First-principles data

crystal; space group; system; functional; result; lab value
BaSrZrNbO6; F-43m; -; SevenNet-l3i5 (machine-learned potential); ΔE_f -2.96 eV/atom; -
Ga3AlN4; P3m1; +0.5% biaxial strain in the (10-10) plane; HSE06@PBE; calculated E_g 3.55 eV; Al0.25Ga0.75N (alloy, amorphous): optical gap = 4.1 eV (film, from transmission cutoff near 300 nm, UV-visible transmission)